Relaxed structures from a DFT study of Al(Me-amd)(CH3)2 adsorbed on Al/Ru-terminated RuAl(110)

They can include metastable forms and reference structures, such as a clean host or a free molecule. Learned potentials proposed many of the starting structures, and made any amorphous part.

A slab (Al33C6H15N2Ru32), relaxed in rev-vdW-DF2 with the first 32 atoms held:
88
Lattice="10.3674 0 0 -3.4558 9.7744 0 0 0 25" pbc="T T F"
Ru 0.864 1.222 6
Al 3.456 1.222 6
Ru 6.048 1.222 6
Al 8.639 1.222 6
Al 0 3.665 6
Ru 2.592 3.665 6
Al 5.184 3.665 6
Ru 7.776 3.665 6
Ru -0.864 6.109 6
Al 1.728 6.109 6
Ru 4.32 6.109 6
Al 6.912 6.109 6
Al -1.728 8.553 6
Ru 0.864 8.553 6
Al 3.456 8.553 6
Ru 6.048 8.553 6
Al 0 0 8.116
Ru 2.592 0 8.116
Al 5.184 0 8.116
Ru 7.776 0 8.116
Ru -0.864 2.444 8.116
Al 1.728 2.444 8.116
Ru 4.32 2.444 8.116
Al 6.912 2.444 8.116
Al -1.728 4.887 8.116
Ru 0.864 4.887 8.116
Al 3.456 4.887 8.116
Ru 6.048 4.887 8.116
Ru -2.592 7.331 8.116
Al 0 7.331 8.116
Ru 2.592 7.331 8.116
Al 5.184 7.331 8.116
Ru 0.895 1.212 10.2
Ru 6.053 1.226 10.204
Al 8.65 1.239 10.198
Al 5.157 3.627 10.229
Al -0.013 3.652 10.214
Ru 2.588 3.663 10.208
Ru 7.748 3.683 10.217
Ru -0.865 6.106 10.202
Al 1.738 6.117 10.195
Ru 4.346 6.093 10.21
Al 6.938 6.152 10.232
Al 3.449 8.541 10.213
Ru 6.04 8.548 10.21
Ru 0.845 8.566 10.201
Al 3.467 1.236 10.269
Al -1.745 8.54 10.299
Al 0.02 0.017 12.231
Ru 7.792 0.026 12.278
Al 6.867 2.449 12.346
Ru 9.462 2.448 12.307
Al 1.685 2.461 12.304
Al 3.472 4.848 12.309
Al -1.703 4.888 12.316
Ru 0.878 4.912 12.278
Ru 6.054 4.898 12.256
Al -0.041 7.341 12.266
Ru 2.587 7.285 12.294
Al 5.16 7.349 12.34
Al 1.785 9.747 12.274
Ru 2.65 0.042 12.455
Ru 4.284 2.381 12.491
Ru 7.727 7.317 12.53
H 7.637 6.29 14.388
Al -2.189 9.092 14.541
N 3.939 2.196 14.606
N -0.309 9.73 14.643
H 4.91 4.046 14.783
H 0.318 7.698 14.806
H 1.647 8.871 14.916
C -2.471 7.16 15.057
C 0.595 8.684 15.203
C 3.469 1.181 15.274
H 9.423 0.369 15.38
H 0.329 1.599 15.425
C 4.265 3.402 15.39
C 0.12 0.533 15.619
H 3.346 3.963 15.631
H -1.593 6.801 15.616
H 7.026 7.225 15.731
H 4.793 3.155 16.324
H 0.532 8.635 16.304
H 0.241 0.355 16.703
C 3.257 1.25 16.769
H 2.654 2.134 17.025
H 2.725 0.363 17.128
H 4.209 1.335 17.317

A slab (Al33C6H15N2Ru32), relaxed in rev-vdW-DF2 with the first 32 atoms held:
88
Lattice="10.3674 0 0 -3.4558 9.7744 0 0 0 25" pbc="T T F"
Ru 0.864 1.222 6
Al 3.456 1.222 6
Ru 6.048 1.222 6
Al 8.639 1.222 6
Al 0 3.665 6
Ru 2.592 3.665 6
Al 5.184 3.665 6
Ru 7.776 3.665 6
Ru -0.864 6.109 6
Al 1.728 6.109 6
Ru 4.32 6.109 6
Al 6.912 6.109 6
Al -1.728 8.553 6
Ru 0.864 8.553 6
Al 3.456 8.553 6
Ru 6.048 8.553 6
Al 0 0 8.116
Ru 2.592 0 8.116
Al 5.184 0 8.116
Ru 7.776 0 8.116
Ru -0.864 2.444 8.116
Al 1.728 2.444 8.116
Ru 4.32 2.444 8.116
Al 6.912 2.444 8.116
Al -1.728 4.887 8.116
Ru 0.864 4.887 8.116
Al 3.456 4.887 8.116
Ru 6.048 4.887 8.116
Ru -2.592 7.331 8.116
Al 0 7.331 8.116
Ru 2.592 7.331 8.116
Al 5.184 7.331 8.116
Ru 0.882 1.224 10.224
Al 3.47 1.229 10.248
Ru 6.055 1.233 10.203
Al 8.659 1.234 10.194
Ru 2.562 3.648 10.221
Al 5.174 3.661 10.239
Ru 7.764 3.654 10.213
Ru -0.855 6.089 10.222
Al 1.722 6.119 10.203
Ru 4.333 6.126 10.176
Al 6.908 6.097 10.229
Al -1.722 8.541 10.224
Ru 6.056 8.549 10.195
Ru 0.859 8.555 10.187
Al 3.463 8.557 10.216
Al -0.016 3.667 10.294
Al 3.444 4.894 12.161
Ru 7.842 0.061 12.277
Al 6.862 2.483 12.343
Al 8.579 4.881 12.291
Ru 2.606 7.326 12.279
Ru 7.769 7.307 12.303
Al -0.008 7.352 12.311
Al 5.179 7.363 12.339
Al -3.379 9.728 12.293
Al 1.841 9.735 12.255
Al 1.695 2.398 12.357
Ru 9.471 2.418 12.412
Ru 5.983 4.895 12.356
Ru -0.765 9.766 12.363
Ru 4.242 2.367 12.529
Ru 0.815 4.97 12.504
N 0.583 2.613 14.013
H 2.929 0.168 14.19
C 3.548 1.181 14.279
C 0.554 4.01 14.372
Al 3.61 3.629 14.503
N 1.838 4.614 14.479
H 0.614 0.67 14.84
H 4.437 0.839 14.831
H 2.883 1.625 15.056
C 0.343 1.692 15.144
H 2.87 6.366 15.054
H 8.924 3.888 15.159
H 1.108 6.522 15.152
H -0.724 5.492 15.348
C 1.943 5.831 15.319
C -0.506 4.419 15.382
H 9.654 1.683 15.457
H 0.963 1.978 16.016
C 4.315 3.775 16.334
H -0.192 4.162 16.41
H 1.987 5.557 16.387
H 5.129 3.048 16.478
H 4.739 4.778 16.508
H 3.558 3.597 17.115

A slab (Al33C6H15N2Ru32), relaxed in rev-vdW-DF2 with the first 32 atoms held:
88
Lattice="10.3674 0 0 -3.4558 9.7744 0 0 0 25" pbc="T T F"
Ru 0.864 1.222 6
Al 3.456 1.222 6
Ru 6.048 1.222 6
Al 8.639 1.222 6
Al 0 3.665 6
Ru 2.592 3.665 6
Al 5.184 3.665 6
Ru 7.776 3.665 6
Ru -0.864 6.109 6
Al 1.728 6.109 6
Ru 4.32 6.109 6
Al 6.912 6.109 6
Al -1.728 8.553 6
Ru 0.864 8.553 6
Al 3.456 8.553 6
Ru 6.048 8.553 6
Al 0 0 8.116
Ru 2.592 0 8.116
Al 5.184 0 8.116
Ru 7.776 0 8.116
Ru -0.864 2.444 8.116
Al 1.728 2.444 8.116
Ru 4.32 2.444 8.116
Al 6.912 2.444 8.116
Al -1.728 4.887 8.116
Ru 0.864 4.887 8.116
Al 3.456 4.887 8.116
Ru 6.048 4.887 8.116
Ru -2.592 7.331 8.116
Al 0 7.331 8.116
Ru 2.592 7.331 8.116
Al 5.184 7.331 8.116
Ru 0.873 1.205 10.208
Al 3.474 1.244 10.195
Ru 6.076 1.219 10.188
Al 8.664 1.259 10.244
Ru 2.561 3.686 10.193
Al 5.173 3.657 10.211
Ru 7.762 3.662 10.21
Ru -0.817 6.099 10.207
Ru 4.335 6.122 10.208
Al 6.928 6.126 10.199
Al -1.753 8.525 10.21
Al 3.43 8.527 10.217
Ru 6.018 8.572 10.213
Al -0.035 3.619 10.263
Al 1.758 6.15 10.271
Ru 0.835 8.547 10.258
Al -1.722 4.909 12.22
Al 3.532 4.874 12.248
Ru 2.568 0.027 12.263
Al 5.216 0.017 12.261
Al 10.351 0.012 12.326
Al 1.705 2.429 12.282
Ru 4.321 2.421 12.296
Al 6.895 2.448 12.343
Ru 0.944 4.847 12.349
Ru 6.072 4.905 12.282
Al 5.137 7.338 12.349
Ru 7.72 7.345 12.307
Ru 4.305 9.769 12.278
Al -0.074 7.286 12.396
Ru 9.457 2.45 12.524
Ru 2.559 7.259 12.543
N 0.974 7.441 14.072
H 9.452 1.603 14.381
H -0.078 9.225 14.447
Al -0.415 4.385 14.539
N 1.427 5.102 14.485
C 1.876 6.471 14.511
H 3.396 4.253 14.714
H 2.043 3.141 14.967
C 0.661 8.569 14.962
C -0.632 2.459 15.077
C 2.37 4.175 15.134
H -1.69 6.605 15.16
H 1.53 9.191 15.227
H 3.167 7.894 15.496
H 0.253 2.061 15.596
H 7.75 5.17 15.634
C -1.599 5.591 15.584
C 2.814 6.865 15.637
H 3.7 6.223 15.669
H 8.882 2.474 15.776
H 0.178 8.189 15.879
H 2.422 4.356 16.222
H -1.231 5.69 16.623
H 2.301 6.797 16.617

A slab (Al33C6H15N2Ru32), relaxed in rev-vdW-DF2 with the first 32 atoms held:
88
Lattice="10.3674 0 0 -3.4558 9.7744 0 0 0 25" pbc="T T F"
Ru 0.864 1.222 6
Al 3.456 1.222 6
Ru 6.048 1.222 6
Al 8.639 1.222 6
Al 0 3.665 6
Ru 2.592 3.665 6
Al 5.184 3.665 6
Ru 7.776 3.665 6
Ru -0.864 6.109 6
Al 1.728 6.109 6
Ru 4.32 6.109 6
Al 6.912 6.109 6
Al -1.728 8.553 6
Ru 0.864 8.553 6
Al 3.456 8.553 6
Ru 6.048 8.553 6
Al 0 0 8.116
Ru 2.592 0 8.116
Al 5.184 0 8.116
Ru 7.776 0 8.116
Ru -0.864 2.444 8.116
Al 1.728 2.444 8.116
Ru 4.32 2.444 8.116
Al 6.912 2.444 8.116
Al -1.728 4.887 8.116
Ru 0.864 4.887 8.116
Al 3.456 4.887 8.116
Ru 6.048 4.887 8.116
Ru -2.592 7.331 8.116
Al 0 7.331 8.116
Ru 2.592 7.331 8.116
Al 5.184 7.331 8.116
Ru 0.851 1.217 10.191
Al 3.452 1.225 10.22
Ru 6.047 1.217 10.206
Al 8.634 1.223 10.212
Al 0.015 3.682 10.223
Ru 2.607 3.687 10.24
Al 5.188 3.664 10.195
Ru 7.78 3.664 10.201
Ru -0.859 6.097 10.197
Ru 4.298 6.1 10.235
Al 6.911 6.119 10.21
Al 3.439 8.536 10.225
Al -1.732 8.552 10.205
Ru 0.873 8.56 10.207
Ru 6.041 8.564 10.203
Al 1.723 6.116 10.309
Al -0.019 7.34 12.222
Al 5.146 0.035 12.334
Al 10.343 0.012 12.345
Ru -0.847 2.443 12.285
Al 1.743 2.416 12.264
Al 6.96 2.401 12.316
Ru 4.367 2.459 12.288
Ru 6.093 4.834 12.272
Al -1.735 4.909 12.309
Al 5.205 7.295 12.28
Ru -2.603 7.364 12.302
Ru -0.903 9.771 12.301
Ru 4.317 9.752 12.287
Al 3.419 4.951 12.426
Ru 0.812 4.854 12.46
Ru 2.593 7.422 12.515
N 3.611 4.358 14.338
H 5.62 5.005 14.336
Al 1.257 6.484 14.416
N 1.313 4.441 14.648
H 4.176 7.47 14.713
C 3.089 7.472 14.845
C 4.928 4.401 14.981
H 0.012 2.828 15.145
H 5.38 3.408 15.119
C 2.553 4.043 15.077
H -0.739 4.438 15.093
H 2.799 8.436 15.283
C 0.16 3.894 15.396
H 2.962 6.715 15.661
H -0.967 6.832 15.726
H 4.892 4.934 15.948
C 0.084 7.121 15.878
H 0.112 8.223 15.909
H 2.053 2.366 16.31
C 2.691 3.262 16.354
H 3.723 2.935 16.508
H 0.281 4.005 16.486
H 0.395 6.754 16.873
H 2.371 3.849 17.23

A slab (Al33C6H15N2Ru32), relaxed in rev-vdW-DF2 with the first 32 atoms held:
88
Lattice="10.3674 0 0 -3.4558 9.7744 0 0 0 25" pbc="T T F"
Ru 0.864 1.222 6
Al 3.456 1.222 6
Ru 6.048 1.222 6
Al 8.639 1.222 6
Al 0 3.665 6
Ru 2.592 3.665 6
Al 5.184 3.665 6
Ru 7.776 3.665 6
Ru -0.864 6.109 6
Al 1.728 6.109 6
Ru 4.32 6.109 6
Al 6.912 6.109 6
Al -1.728 8.553 6
Ru 0.864 8.553 6
Al 3.456 8.553 6
Ru 6.048 8.553 6
Al 0 0 8.116
Ru 2.592 0 8.116
Al 5.184 0 8.116
Ru 7.776 0 8.116
Ru -0.864 2.444 8.116
Al 1.728 2.444 8.116
Ru 4.32 2.444 8.116
Al 6.912 2.444 8.116
Al -1.728 4.887 8.116
Ru 0.864 4.887 8.116
Al 3.456 4.887 8.116
Ru 6.048 4.887 8.116
Ru -2.592 7.331 8.116
Al 0 7.331 8.116
Ru 2.592 7.331 8.116
Al 5.184 7.331 8.116
Ru 0.858 1.234 10.21
Al 3.44 1.215 10.228
Ru 6.032 1.225 10.204
Al 8.624 1.198 10.197
Al 0.028 3.693 10.222
Ru 2.592 3.664 10.212
Al 5.186 3.665 10.168
Ru -0.899 6.098 10.239
Al 1.706 6.086 10.231
Ru 4.303 6.128 10.208
Al 6.906 6.096 10.248
Ru 6.06 8.529 10.203
Al -1.715 8.57 10.23
Ru 0.877 8.558 10.2
Al 3.465 8.574 10.197
Ru 7.81 3.666 10.252
Ru -0.825 2.409 12.246
Al 0.056 7.309 12.243
Al 10.311 0.017 12.279
Al 6.929 2.411 12.301
Ru 4.354 2.499 12.282
Ru 5.999 4.844 12.322
Al 3.422 4.912 12.302
Al 5.238 7.314 12.323
Ru 2.629 7.387 12.266
Ru 4.293 9.75 12.31
Al 5.131 0.034 12.356
Al 1.773 2.437 12.364
Ru 0.863 4.877 12.446
Ru -0.901 9.748 12.393
Al 8.648 4.856 12.509
Ru -2.524 7.428 12.457
C -1.67 8.386 14.248
H -1.042 9.385 14.237
Al 7.032 5.996 14.333
N 0.565 5.316 14.537
N 8.663 4.737 14.616
H 2.137 6.717 14.657
H -0.99 7.748 14.839
H 7.136 3.292 14.908
H -2.491 8.696 14.913
H 8.793 2.643 15.052
H 2.556 5.066 15.159
C -0.531 5.183 15.239
C 1.766 5.83 15.21
C 8.148 3.511 15.285
H 5.292 6.955 15.952
C 6.232 6.398 16.099
H 1.606 6.111 16.259
H 8.082 3.626 16.379
C -0.608 5.516 16.715
H 5.987 5.482 16.662
H 6.887 7.019 16.734
H -0.293 6.554 16.896
H -1.637 5.419 17.075
H 0.039 4.863 17.32
